DFT results

According to hybrid DFT (HSE06), PbInCl3 [R-3, rhombohedral] has a calculated Eg (direct) of 3.26 eV, a calculated band gap including spin-orbit coupling of 2.61 eV and a calculated spin-orbit-corrected direct band-gap energy of 2.84 eV.

At the DFT (r2SCAN) level, HfTi2AuN [P4/mmm, tetragonal] shows a magnetization M of 0.00 μB/atom.

According to DFT (r2SCAN), Pd4SnGe3 [Pm, monoclinic] has a mean Bader atomic volume of palladium of 17.6 Å^3, a mean Bader atomic volume of tin of 18.3 Å^3 and a mean Bader atomic volume of germanium of 15.8 Å^3.

According to DFT (r2SCAN), La2CrB10 [Pbam, orthorhombic] has a density of states at the Fermi energy of 0.16 per eV per atom.